Calculated properties

When the niobium germanide Nb5Ge2 (space group No. 11) (ISPIN = 1) is calculated with DFT-r2SCAN, the ρ_calc is 8.34 g cm⁻³, the E_coh is 6.14 eV per atom and the N(E_F) is 0.385 per eV per atom.
We ran r²SCAN+rVV10 on hafnium carbonate (space group No. 194) and found that its ρ_calc is 4.04 g cm⁻³, its energy above the convex hull of competing phases is 148 meV per atom and its E_coh is 6.42 eV per atom.
We ran DFT-r2SCAN on the molybdenum nitride Mo3N4 (space group No. 162) and found that its ρ_calc is 7.61 g cm⁻³, its E_coh is 5.69 eV per atom and its N(E_F) is 0.224 per eV per atom.
We ran r²SCAN+U+rVV10 on the chromium titanium fluoride CrTiF8 (space group No. 2) and found that its ρ_calc is 2.93 g cm⁻³ and its energy above the convex hull of competing phases is 11 meV per atom.
When the iron fluoride Fe2F5 (space group No. 2) is calculated with r²SCAN+U, the ρ_calc is 3.72 g cm⁻³ and the energy above the convex hull of competing phases is 38 meV per atom.
When the bismuth selenide Bi2Se5 (space group No. 59) is calculated with r²SCAN+D4, the ρ_calc is 5.93 g cm⁻³ and the energy above the convex hull of competing phases is 104 meV per atom.
When FeN (space group P42/mmc) is calculated with DFT-r2SCAN, the ρ_calc is 5.62 g cm⁻³, the energy above the convex hull of competing phases is 263 meV per atom, the E_coh is 4.61 eV per atom and the N(E_F) is 0.47 per eV per atom.
We ran DFT-r2SCAN on O14Sr6 (space group No. 11) and found that its ρ_calc is 4.47 g cm⁻³, its energy above the convex hull of competing phases is 21 meV per atom, its E_coh is 4.40 eV per atom and its N(E_F) is 0.44 per eV per atom.
When the scandium vanadium carbide Sc3VC4 (space group No. 71) is calculated with DFT-r2SCAN, the ρ_calc is 4.16 g cm⁻³, the energy above the convex hull of competing phases is 54 meV per atom and the N(E_F) is 0.33 per eV per atom.
We ran DFT-r2SCAN on B2 CoGa (space group No. 221) and found that its ρ_calc is 9.17 g cm⁻³, its energy above the convex hull of competing phases is -10 meV per atom, its E_coh is 3.97 eV per atom and its N(E_F) is 0.31 per eV per atom.
When the barium manganese aluminum nitride Ba2MnAlN3 (space group No. 1) is calculated with DFT-r2SCAN, the ρ_calc is 4.40 g cm⁻³, the energy above the convex hull of competing phases is 265 meV per atom and the E_coh is 4.36 eV per atom.
We ran DFT-r2SCAN on the vanadium nitride V4N5 (space group No. 87) and found that its ρ_calc is 5.61 g cm⁻³, its energy above the convex hull of competing phases is 87 meV per atom, its E_coh is 5.86 eV per atom and its N(E_F) is 0.42 per eV per atom.
When tetragonal CsN3 (space group I4/mcm) is calculated with r²SCAN+rVV10, the ρ_calc is 3.46 g cm⁻³ and the E_coh is 4.04 eV per atom. In experiments on it, the density is 3.5 g/cm³ (approximate).
When the silver gallium niobium sulfide AgGaNb2S5 (space group No. 31) is calculated with r²SCAN+rVV10, the ρ_calc is 5.11 g cm⁻³ and the energy above the convex hull of competing phases is 38 meV per atom.
When CHfMn2N4 (space group No. 13) is calculated with DFT-r2SCAN, the ρ_calc is 6.57 g cm⁻³, the energy above the convex hull of competing phases is 72 meV per atom and the E_coh is 5.74 eV per atom.
We ran DFT-r2SCAN on Mg2TaO4 (space group Pnnm) and found that its ρ_calc is 6.44 g cm⁻³, its energy above the convex hull of competing phases is 132 meV per atom and its E_coh is 6.11 eV per atom.
We ran DFT-r2SCAN on the cesium silver antimonide Cs2AgSb (space group No. 63) and found that its ρ_calc is 4.84 g cm⁻³, its energy above the convex hull of competing phases is -22 meV per atom and its E_coh is 2.20 eV per atom.
We ran r²SCAN+rVV10 on the platinum scandium indium telluride Pt2ScInTe5 (space group No. 156) and found that its ρ_calc is 8.09 g cm⁻³, its energy above the convex hull of competing phases is 89 meV per atom, its E_coh is 4.16 eV per atom and its N(E_F) is 0.35 per eV per atom.
We ran r²SCAN+U on the cesium copper oxide Cs3Cu2O5 (space group No. 63) and found that its ρ_calc is 3.98 g cm⁻³ and its energy above the convex hull of competing phases is 150 meV per atom.
We ran r²SCAN+rVV10 on tr3-calcium disilicide and found that its ρ_calc is 2.40 g cm⁻³, its energy above the convex hull of competing phases is -13 meV per atom, its E_coh is 4.40 eV per atom and its N(E_F) is 0.22 per eV per atom. Experiment gives CaSi2 (C12, R-3m) a density of 2.5 g/cm³.
When C4CuEr4Fe2Ni (space group No. 131) is calculated with DFT-r2SCAN, the ρ_calc is 8.75 g cm⁻³, the energy above the convex hull of competing phases is 25 meV per atom and the N(E_F) is 0.24 per eV per atom.
When the strontium nickel oxide SrNi2O4 (space group No. 11) is calculated with r²SCAN+U, the ρ_calc is 5.31 g cm⁻³ and the energy above the convex hull of competing phases is 57 meV per atom.
We ran r²SCAN+rVV10 on ErHOSe (space group No. 62) and found that its ρ_calc is 7.03 g cm⁻³ and its energy above the convex hull of competing phases is -21 meV per atom.
We ran DFT-r2SCAN on the calcium silver silicide CaAg2Si (space group No. 63) and found that its ρ_calc is 5.87 g cm⁻³, its E_coh is 3.35 eV per atom and its N(E_F) is 0.449 per eV per atom.
We ran DFT-r2SCAN on As2BaO5Pt (space group No. 62) and found that its ρ_calc is 6.04 g cm⁻³ and its E_coh is 4.81 eV per atom.
We ran DFT-r2SCAN on cesium auride (space group No. 198) and found that its ρ_calc is 6.71 g cm⁻³, its energy above the convex hull of competing phases is 77 meV per atom and its E_coh is 2.34 eV per atom. Measurements on CsAu (CsCl type, Pm-3m) find a density of 7.065 g/cm³.
We ran r²SCAN+rVV10 on the neodymium titanium telluride NdTiTe3 (space group No. 63) and found that its ρ_calc is 6.66 g cm⁻³ and its energy above the convex hull of competing phases is 37 meV per atom.
We ran DFT-r2SCAN on Cu3Zn2O5 (space group P2) and found that its ρ_calc is 5.94 g cm⁻³, its energy above the convex hull of competing phases is 38 meV per atom and its E_coh is 3.96 eV per atom.
We ran DFT-r2SCAN on the palladium gallium oxide PdGa2O5 (space group No. 12) and found that its ρ_calc is 5.99 g cm⁻³, its energy above the convex hull of competing phases is 57 meV per atom and its E_coh is 4.41 eV per atom.
We ran DFT-r2SCAN on MgHf2Ta2C2 (space group P63/mmc) and found that its ρ_calc is 11.33 g cm⁻³, its energy above the convex hull of competing phases is 63 meV per atom, its E_coh is 7.09 eV per atom and its N(E_F) is 0.37 per eV per atom.
We ran r²SCAN+rVV10 on the lithium barium telluride Li4BaTe3 (space group No. 166) and found that its ρ_calc is 4.05 g cm⁻³, its energy above the convex hull of competing phases is 14 meV per atom and its E_coh is 3.42 eV per atom.
We ran DFT-r2SCAN on the strontium iron nickel silicide SrFe5Ni4Si4 (space group No. 140) and found that its ρ_calc is 6.48 g cm⁻³, its energy above the convex hull of competing phases is 91 meV per atom, its E_coh is 4.77 eV per atom and its N(E_F) is 0.56 per eV per atom.